First-principles data

r2SCAN+rVV10 run on amorphous SiO2 with 4.1 OH per nm², band of the Si-O stretch of OH bonded to Si (mixed with the bend of OH bonded to Si; the higher in wavenumber of 2 such; one mode per cell) at the reacting site before the step O-H* + O-SiH3* → (O)2SiH2* + H2 (earlier: SiH3(NiPr2) binds at O-H and loses NiPr2 as HNiPr2), 1.5 nm² cell (remark: not checked against measurements; one small patch, and a learned potential made the glass) finished: infrared intensity (per cell, field normal to the surface) = 160 km/mol
rev-vdW-DF2 run on (2×1) Si(001) with H termination everywhere else, band of the rock of GeH3 bonded to Ge (4 modes per cell) at the reacting site after the step Ge2H6(g) → GeH3* + GeH3* (at the two atoms of one dimer (bare Ge and bare Ge)), simulation cell of 2.4 nm² (remark: not checked against measurements; the product may have lower forms) finished: infrared intensity (per cell, field normal to the surface) = 1.1 km/mol